formula & symmetry & system & observed & functional & calculated bandgap [eV] \\
\hline
B2CV6 & R-3 & - & - & DFT-r2SCAN & 0.00 \\
SnSe2 (stannic selenide) & R-3m & ultrathin sheet, 2 monolayers & bulk SnSe2 (CdI2 type (C6), P-3m1): band gap 1.0 eV (indirect) & PBEsol+D3(BJ) & 0.66 \\